Simulation summary

InSnSe (R-3m) was studied in r²SCAN+rVV10, where its exfoliation energy equals 17.0 meV/Å² and its exfoliation energy without the dispersion term equals 4.93 meV/Å².